Simulation summary

formula, space group, case, theory, remark, result
rhombohedral Au2InSbSn2, No. 160, "neutral missing Sb atom, 24-atom supercell, referenced to the pure elements", PET-MAD-S 1.6 (machine-learned potential), doubtful: it relaxed to a cell whose proportions differ from the given one's by over 8%, formation enthalpy 0.13 eV
tetragonal ordered Hg0.5Mg0.5Se, No. 122, -, OFR2, -, volume per atom 27.3 Å3/atom
tetragonal AuCuInPt(100) surface, No. 119, slab thickness = 9.9 Å, HSE06, doubtful: it includes the strain energy of another functional's geometry, specific surface energy 1.23 J m⁻²
cubic Ga2Mg6N, No. 225, -, HSE06, doubtful: it includes the strain energy of another functional's geometry, formation energy per atom -0.25 eV atom⁻¹
orthorhombic Rh2Sb(100) surface, No. 62, slab thickness = 8.5 Å, PBEsol, -, workfunction 4.42 eV
hexagonal CoRuSn3Zr3, No. 190, -, PET-OMat-S (machine-learned potential), -, compression modulus 114 GPa
B2 RuV(110) surface, No. 221, slab thickness = 4.2 Å, r2SCAN, -, workfunction 4.71 eV
monoclinic NbSe5Te3W3, No. 8, "neutral missing Te atom (site 3 of 3), cell size N_atoms = 24", r2SCAN-L, -, average DOS within approximately ±0.4 eV of the Fermi level 0.382 states/eV per atom
tetragonal AsNb2Ta(110) surface, No. 82, slab thickness = 14.5 Å, PBEsol, -, computed VBM–CBM gap 0.00 eV
cubic Al2OY6(111) surface, No. 225, slab thickness = 5.5 Å, PBEsol, -, computed VBM–CBM gap 0.00 eV
monoclinic Ag2BaSe2SiTe2, No. 5, -, TASK, -, harmonic mean of the directional hole effective masses 0.399 m_0
monoclinic Pb3SSe2, No. 11, -, HSE06, -, computed min. direct gap 0.829 eV
tetragonal C4MoTi4(001) surface, No. 87, slab thickness = 4.3 Å, PBEsol+DMFT, -, largest local d moment surviving at long times in the paramagnet 0.044 μB; maximum instantaneous local moment of a d shell 1.763 μB
orthorhombic Al4Ca2CuGa3, No. 21, "Ge atom occupying a Ga lattice site (5-fold site), 1 of 9 replaced", GAM, -, energy of substitution 0.40 eV
monoclinic Cs4O4Ru, No. 12, -, HISS, -, computed VBM–CBM gap 2.70 eV
orthorhombic Co3FePd3(010) surface, No. 44, slab thickness = 7.1 Å, PBEsol, -, average nearest-neighbor distance ⟨d_NN⟩ 2.467 angstrom; slab thickness between the outermost nuclei 5.712 angstrom; smallest interatomic separation 2.342 angstrom
tetragonal Ga2MnSe4, No. 82, "Ge atom occupying a Ga lattice site (site 2 of 2), 10% Ge substitution", PBEsol+DMFT, -, largest local d moment surviving at long times in the paramagnet 4.794 μB; maximum instantaneous local moment of a d shell 4.816 μB
Fe2Ir3Zn, P4/mmm, "(110) surface, 5.7 Å film", HSE06, -, magnetization M 1.52 μB/atom
tetragonal Ga2MgY2(100) surface, No. 127, slab thickness = 11.0 Å, HISS+SOC, -, computed VBM–CBM gap 0.00 eV
tetragonal Al5Co2Ni(100) surface, No. 107, slab thickness = 4.0 Å, HSE06, -, computed VBM–CBM gap 0.00 eV
tetragonal Ba2HfSe4(100) surface, No. 139, slab thickness = 7.7 Å, r2SCAN, -, specific surface energy 0.49 J m⁻²
Ta2W4PS9Se2, P1, far pair, HSE06+D3(BJ), -, average DOS within approximately ±0.4 eV of the Fermi level 0.328 states/eV per atom
orthorhombic Ta11W, No. 65, -, PBEsol, -, volume per atom 17.5 Å3/atom
monoclinic Sb2Se4Te, No. 12, -, HSE06+D3(BJ), -, formation energy per atom -0.09 eV atom⁻¹